Calculated properties

| Formula | Symmetry | Case | Theory | Remark | Result |
|---|---|---|---|---|---|
| wurtzite aluminum nitride | - | Zr-Hf pair (Zr<sub>Al</sub>–Hf<sub>Al</sub>), charge -1, spin 1/2, about Cs symmetry, nucleus: Al with 4 N at 1.85 to 1.90 Å, 4.12 Å from the atom with the most spin, mean of 2 alike | hybrid DFT (HSE06) | - | e²qQ/h of ²⁷Al -1.91 MHz; electric field gradient asymmetry parameter 0.21; Voronoi spin population of the atom 0.031 electrons; p-orbital spin population in the atom's PAW sphere 0.002 electrons; atomic d spin population ρ<sub>d</sub> (PAW sphere) 0.004 electrons |
| the reaction CH3N(CH3)CH2CHNCH* → N(CH3)2* + CH2CHNCH* on Al-terminated NiAl(100) | - | - | RPBE//rev-vdW-DF2 | - | activation energy (E<sub>a</sub>) relative to the adsorbed reactant state 0.75 eV |
| non-crystalline Ga-Zn oxide of metal composition Ga:Zn = 1:1 | - | Zn atom (neighbours O at 1.95, 2.00 and 2.00 Å; H at 1.73 Å; nearest metal Ga at 2.93 Å; 1.73 Å from the defect) at an O vacancy holding one H (charge +1; as H on metal; the missing O was bonded to 1 Ga and 3 Zn; nearest metals Zn at 1.7 Å, Zn at 2.0 Å, Ga at 2.1 Å, Zn at 2.9 Å and Ga at 3.4 Å) | LAK ΔSCF on r2SCAN geometries | not checked against measurements; a learned potential made the glass; without the cell's charged background, about 0.2 eV higher per unit of positive charge | Zn 2p core-level binding energy shift relative to the Zn average in the defect-free film 0.36 eV |
| the aqueous oxidation of the Si-Si bond of Si(SiH3)3-SiH3 (a cluster model of silicon) by peracetic acid with HF | - | 3 further explicit waters, etchant at 1 mol/L, its parts already together, multistep oxidation | r2SCAN-D4/SMD//B3LYP-D4 | this method missed its lab check | Gibbs energy change ΔG for forming the prereaction complex from the separated reactants at 25 °C 27.2 kJ/mol; Gibbs energy of activation for TS1 measured from the separated reactants (Si-O formation and H transfer, 25 °C) 97.3 kJ/mol; relative Gibbs energy of the intermediate (bond unbroken, 25 °C, separated reactants = 0) 90.0 kJ/mol; G(TS2) − G(separated reactants) for Si–O bond making, Si–Si and O–O bond breaking and H transfer at 25 °C 82.2 kJ/mol; ΔG of the product complex vs. separated reactants (25 °C) -427.3 kJ/mol |
| gaseous Pt(CH2CHCH2)(CH3CH2O) | - | - | ωB97X-D3(BJ) | - | μ 2.88 D |
| the reaction CO2* → CO* + O* on Ru(10-15) precovered with 8.9 CO per nm² | - | 1.35 nm² cell | optB88-vdW//rev-vdW-DF2 | the same calculation in rev-vdW-DF2 missed its lab check on clean surfaces' barriers; the layer rearranges into a higher form than its reference, and a lower one may exist; the search may have missed a lower arrangement of the layer | activation energy (E<sub>a</sub>) relative to the adsorbed reactant state 0.71 eV; reverse activation barrier from the separately adsorbed products 1.03 eV; coverage-induced shift of the transition-state energy from its clean-surface value, both relative to the gas phase 0.94 eV |
| antipolar Pbca-Hf<sub>0.5</sub>Zr<sub>0.5</sub>O<sub>2</sub> with 12.5% of the host cations replaced by gadolinium and 3.12% of the oxygen sites left vacant to compensate | - | in-plane lattice fixed to the polar phase's (111) plane at -2% biaxial strain, most stable orientation of this phase, one Hf<sub>14</sub>Zr<sub>14</sub>Gd<sub>4</sub>O<sub>62</sub> special quasirandom structure | HSE06 on r2SCAN+rVV10 geometries | not checked against measurements | film energy relative to the polar orthorhombic phase (Pca2_1) film 6.9 meV per formula unit |
| a-SiO<sub>2</sub> (4.1 OH/nm²) | - | Cl atom (in Cl3Ta; bonded to Ta; accepting an H bond from O; Cl-Ta 2.33 Å; one of 2 alike) of the adsorbed product of the step O-H* + O-TaCl4* → (O)2TaCl3* + HCl (earlier: TaCl5 binds at O-H and loses Cl as HCl), θ = 0.69 nm⁻² | r2SCAN ΔSCF on r2SCAN+rVV10 geometries | not checked against measurements; one small patch, and a learned potential made the glass; the surface is metastable, as it has a lower form; the product may have lower forms | Cl 2p3/2 binding energy shift with respect to the mean Cl bonded to Ta in the free TaCl<sub>5</sub> molecule (5 atoms) -0.47 eV; initial-state contribution to the Cl 2p3/2 core-level shift relative to Cl bonded to Ta in gaseous TaCl<sub>5</sub>, a mean over 5 such atoms -0.02 eV; final-state (screening) contribution to the Cl 2p3/2 binding-energy shift relative to Cl bonded to Ta in gaseous TaCl<sub>5</sub>, averaged over 5 such atoms -0.45 eV |
| interstitial O in amorphous In-Ga-Zn-O with an In:Ga:Zn atomic ratio of 3:2:1 | - | relative to (1/2)O<sub>2</sub> with E<sub>F</sub> at the CB minimum, site whose relaxed q = 0 state is a peroxy group, bonds in Å: first O to Ga 1.88 and In 2.26, second O to In 2.10 and 2.24 | DFT (r2SCAN) | a learned potential made the glass; not checked against measurements, and a related check on crystals missed; a single hole may be bound too weakly; one site in one model | ΔE<sub>f</sub> (charge -1) 0.00 eV |
| the aqueous cleavage of the In-As bond of In(OH)2(H2O)-AsH2 (a cluster model of InAs) by water | - | 1 further explicit water, in pure water, hydrolysis | ωB97M-V/C-PCM//B3LYP-D4 | this method missed its lab check; the metal has fewer neighbors than in many solids, so may react far more easily than its film; the metal may hold too few waters; ωB97M-V's barriers on metals are below measured ones | maximum Gibbs energy rise from the reactants or any minimum to a later transition state at 25 °C 120.6 kJ/mol; log10(k<sub>Eyring</sub>/s⁻¹) per bond at 25 °C in pure water -8.3 |
| cubic calcium fluoride | - | H in an interstitial position, N↑ − N↓ equivalent to 0 μB at q = +1 and 1 μB at q = 0 | DFT (r2SCAN) | one charge is never the lowest (negative U); one vibration describes it poorly; from an extrapolated curve; such barriers missed their lab check, and real ones can be far lower | classical electron capture barrier at charge +1 from the configuration coordinate diagram 0.58 eV; non-radiative electron-capture barrier by Marcus theory, starting from charge state +1 0.34 eV; non-radiative hole-capture barrier by Marcus theory, starting from charge state 0 0.03 eV |
| trigonal diniobium nitride | P-31m | Ca-on-Nb substitution | DFT (r2SCAN) | - | net Bader charge of calcium 1.19 e; local magnetic moment on Ca 0 μB; trace of the relaxation volume tensor 5.3 Å^3; minimum Ca-N distance 2.27 Å |
| fcc platinum | - | vacancy-Ge pair (V<sub>Pt</sub>–Ge<sub>Pt</sub>), at the global minimum of its migration energy profile | RPBE | the same calculation in PBEsol missed its lab check | trace of the relaxation volume tensor -7.2 Å^3 |
| orthorhombic hafnia | Pca2<sub>1</sub> | vacancy-F pair (V<sub>O</sub>–F<sub>O</sub>), charge 0, spin 1/2, on the O site with 3 Hf at a mean 2.10 Å and the O site with 4 Hf at a mean 2.18 Å, about C1 symmetry, nucleus: F with 3 Hf at 2.13 to 2.33 Å, part of the defect, 2.33 Å from the atom with the most spin | r2SCAN on HSE06 geometries | the electron may be partly the host's own; in a test radical the isotropic part was over 25% off the all-electron value | a<sub>iso</sub>(¹⁹F) 164 MHz; ¹⁹F dipolar hyperfine coupling T (A∥ = A<sub>iso</sub> + 2T) 23.4 MHz |
| pristine anatase TiO<sub>2</sub>(001) | - | etch step (*Cl)2(*O)TiCl2 → the surface without it + TiCl4(g) (TiCl4 leaving; once the site has reacted with 4 HCl), 1.28 nm² supercell | RPBE//r2SCAN+rVV10 | not checked against measurements; it's only for a move to another site; the saddle may be that of another motion; the surface is metastable, as it has a lower form | reaction barrier 0.92 eV; reverse reaction barrier with the products still adsorbed 0.25 eV |
| inverse spinel zinc orthostannate | P4<sub>1</sub>22 | Mn-on-Zn substitution, 4a site, CN = 6 (O), d<sub>avg</sub> = 2.13 Å | hybrid DFT (HSE06) | this charge state isn't settled | nearest-neighbor Mn-O distance (charge state +3) 1.89 Å; off-center distance of the Mn dopant, charge state +3 0.09 Å; nearest-neighbor Mn-O distance (charge state +2) 1.89 Å; off-center distance of the Mn dopant, charge state +2 0.09 Å; nearest-neighbor Mn-O distance (charge state +1) 1.92 Å; off-center distance of the Mn dopant, charge state +1 0.08 Å |
| antipolar orthorhombic HfO<sub>2</sub> (Pbca) with 3.12 cat.% Al, 3.12 cat.% Y and charge-compensating oxygen vacancies (1.56% of O sites) | - | zero pressure, one Hf<sub>30</sub>AlYO<sub>63</sub> SQS | r2SCAN+rVV10 | - | effective coordination number of Al 4.9; mean interatomic distance from Al to its bonded neighbors 1.900 Å; effective coordination number of Hf 6.7; mean interatomic distance from Hf to its bonded neighbors 2.129 Å; effective coordination number of Y 6.9; mean interatomic distance from Y to its bonded neighbors 2.270 Å |
| a-Si<sub>3</sub>N<sub>4</sub> (4.3 F nm⁻², 4.3 NH nm⁻²) | - | etch step (*N)SiF3 + HF(g) + H2O(g) → *NH + H2O(g) + SiF4(g) (HF breaking the last Si-N back bond, with H2O as the proton's relay; once the site has reacted with 2 HF), reacting Si initially has nearest neighbors F at 1.57, 1.57 and 1.58 Å and N at 1.68 Å and loses its bond to the one at 1.68 Å, 1.16 nm² cell | transition-state theory on rev-vdW-DF2//r2SCAN+rVV10 | r2SCAN+rVV10 missed its lab check on barriers; a higher saddle may lie on the way; its edge-sharing tetrahedra may be unusually reactive; one patch of a glass that a learned potential made; one site of one small amorphous model; the reference surface relaxed to a lower form; the surface is metastable, as it has a lower form | common logarithm of the rate coefficient in s⁻¹ for crossing the barrier from the adsorbed state at 25 °C -6.8; common logarithm of the rate coefficient in s⁻¹ for crossing the barrier from the adsorbed state at 250 °C 0.3; common logarithm of the rate coefficient in s⁻¹ for crossing the barrier from the adsorbed state at 600 °C 4.0 |
| HfF4(100) with one added HfF4 unit | - | reaction Hf* + 4 F* + 4 CH3OH(g) → Hf(OCH3)4(g) + 4 HF(g) at the added Hf atom (originally bonded to 6 F), 1.52 nm² cell | ωB97M-V//r2SCAN+rVV10 | r2SCAN+rVV10 missed its lab check on which materials etch | overall reaction energy per atom removed 3.94 eV |
| cubic tantalum mononitride | Fm-3m | - | PBEsol on rescaled r2SCAN geometries | not checked against measurements | bulk ballistic conductance per unit area along [100] at 300 K 1.50 ×10¹⁵ S/m² |
| non-crystalline In-Ga oxide of metal composition In:Ga = 3:1 | - | O atom (of a hydroxyl; neighbours In at 2.29 Å (which has 6 O), In at 2.40 Å (6 O), In at 2.44 Å (6 O); H at 0.981 Å; 0.98 Å from the defect) at interstitial H (charge +1; as a hydroxyl; nearest metals In at 2.5 Å, In at 2.7 Å, In at 2.9 Å, In at 3.2 Å and In at 3.3 Å) | LAK ΔSCF on r2SCAN geometries | a learned potential made the glass; without the cell's charged background, about 0.2 eV higher per unit of positive charge | O 1s core-level binding energy shift relative to the O average in the defect-free film 1.51 eV |
| monoclinic ZrO<sub>2</sub>, space group P21/c, doped with thulium (6.25% of cation sites) and containing 1.56% compensating oxygen vacancies | - | zero pressure, one Zr<sub>30</sub>Tm<sub>2</sub>O<sub>63</sub> SQS | r2SCAN+rVV10 | - | mean q<sub>B</sub>(Tm) 2.19 e; mean q<sub>B</sub>(Zr) 2.68 e; mean q<sub>B</sub>(O) -1.35 e |
| thermal ALD of MoSi<sub>2</sub> films on a (10-11)-oriented, Si-terminated hexagonal MoSi<sub>2</sub> substrate by successive exposures to MoF<sub>5</sub> and SiH<sub>3</sub>CH<sub>3</sub> | - | doses: 10 Pa for 2 s then 100 Pa for 10 s, with 5 s purges | a mean-field microkinetic model on r2SCAN+rVV10//rev-vdW-DF2 (worse than guessing on published processes) | this model missed its lab check; saturation is unsure, as dense layers rebuild the surface; self-limited growth, with solid C favoured; the amount may depend on the film's assumed reach | net number of Mo atoms deposited per unit area per cycle at 400 °C 2.8 atoms/nm²; net number of Si atoms deposited per unit area per cycle at 400 °C 5.7 atoms/nm² |
| S_Cu at the metastable Σ5 (310)[001] STGB in θ-CuAl<sub>2</sub> | - | area per solute atom of 0.91 nm² | DFT (r2SCAN) | not checked against measurements | free-surface segregation energy from its most stable form, off the lattice sites beside an empty Cu site, in bulk CuAl2 (negative if bound) (solute left where the cleavage finds it) -2.14 eV |
| cubic niobium metal | Im-3m | Li diffusion by exchange with a vacancy, substituting for Nb, as a complex with a vacant Nb site | DFT (r2SCAN) | - | q<sub>Bader</sub>(Li) at the transition state 0.83 e; Li magnetic moment at the saddle point 0 μB; saddle-point relaxation volume -10.1 Å^3; d<sub>min</sub>(Li-Nb) at the TS 2.81 Å |
| amorphous oxide with a metal composition of In:Ga:Zn = 1:4:1 | - | O atom (neighbours Ga at 1.81 Å (which has 4 O), Ga at 1.86 Å (5 O), In at 2.38 Å (6 O)), pristine structure from quench run 8, 1 eV line broadening, absolute energy scale set by the measured peak of ZnO | r2SCAN with half a core hole | not checked against measurements; a learned potential made the glass | peak absorption cross section at the oxygen K edge (1st peak out of 3) 1.23 Mb; peak absorption cross section at the oxygen K edge (2nd peak out of 3) 1.02 Mb; O K-edge XANES peak cross-section (peak 3 of 3) 0.66 Mb |
| non-crystalline Ga-Zn oxide of metal composition Ga:Zn = 1:2 | - | O atom (bonded to 4 Zn; 3.67 Å from the defect) at an O vacancy (charge +2; the missing O was bonded to 1 Ga and 2 Zn; nearest metals Zn at 2.4 Å, Ga at 2.4 Å, Zn at 3.0 Å, Zn at 3.2 Å and Zn at 3.5 Å) | HSE06 on r2SCAN geometries | such values missed their lab check; a learned potential made the glass | nuclear quadrupole coupling constant C_Q of ¹⁷O -2.76 MHz |
| rutile germania | P4<sub>2</sub>/mnm | Sc-on-Ge substitution, charge 0, spin 1/2, about Cs symmetry, nucleus: O with 3 Ge at 1.89 to 1.91 Å, 2.61 Å from the atom with the most spin, mean of 2 alike | r2SCAN on HSE06 geometries | in a test radical the isotropic part was over 25% off the all-electron value | ¹⁷O isotropic hyperfine coupling constant -5.79 MHz; anisotropic ¹⁷O hyperfine coupling constant b (A∥ = a + 2b) -7.76 MHz |
| the reaction Mo((CH3)3CN)2Cl2* → Mo((CH3)3CN)2Cl* + Cl* on Mo(110) precovered with 14.3 Al per nm² | - | 1.75 nm² cell | rev-vdW-DF2 | this method missed its lab check on clean surfaces' barriers; the clean surface's value is doubtful | coverage-induced shift of the transition-state energy from its clean-surface value, both relative to the gas phase 2.91 eV |
| Si<sub>2</sub>H<sub>6</sub>* → 2 SiH<sub>3</sub>* on Si-terminated Mo<sub>3</sub>Si(110) with 3.0 CO/nm² preadsorbed | - | supercell area of 1.35 nm² | rev-vdW-DF2 | this method missed its lab check on clean surfaces' barriers | reverse activation barrier from the separately adsorbed products 0.84 eV; E<sub>TS</sub> relative to the gas-phase reactant -1.60 eV |
| amorphous oxide with a metal composition of In:Ga:Zn = 1:1:2 | - | O atom (bonded to 2 In and 2 Zn; 3.06 Å from the defect) at interstitial H (charge -1; as H on metal; nearest metals Zn at 1.7 Å, Zn at 1.8 Å, Zn at 2.8 Å, Zn at 3.0 Å and In at 3.0 Å) | DFT (r2SCAN) | not checked against measurements; a learned potential made the glass; usually not the lowest form at this charge; without the cell's charged background, about 0.2 eV higher per unit of positive charge; with the core hole its sign may differ | O 1s BE shift (initial state only) vs. mean O BE of the defect-free film -0.20 eV; defect-induced initial-state shift in the O 1s binding energy of the same atom -0.02 eV |
| diamond (carbon) | - | Pt on a lattice site, charge -1, spin 3/2, about Td symmetry, nucleus: C with 4 C at 1.54 to 1.56 Å, 2.96 Å from the atom with the most spin, mean of 12 alike | r2SCAN on HSE06 geometries | in a test radical the isotropic part was over 25% off the all-electron value | isotropic HFCC for ¹³C 5.87 MHz; ¹³C anisotropic hyperfine parameter b (A∥ = a + 2b) -0.38 MHz |